rutile TiO2, gallium-for-titanium substitution neighboring a vacant oxygen site, charge +2, spin 1/2, about C1 symmetry, nucleus: Ti with 6 O at 1.90 to 2.01 Å, 4.44 Å from the atom with the most spin by PBEsol on HSE06 geometries => isotropic hyperfine parameter a for ⁴⁷Ti -0.68 MHz, ⁴⁷Ti anisotropic hyperfine coupling b (A∥ = a + 2b) -0.16 MHz, quadrupole coupling constant eQV_zz/h for titanium-47 -13.6 MHz, Voronoi spin population of the atom -0.001 electrons